First-principles data

When 21R-SiC is calculated with Tersoff (force field), the energy relative to the P63mc (form 1) phase is 0.00 meV per atom.
We ran WC on wurtzite ZnS (space group P6₃mc) (started as wurtzite) (remark: doubtful: the k-mesh, or the interpolation on it, may be too coarse) and found that its energy relative to the P63mc (form 1) phase is 1.47 meV per atom.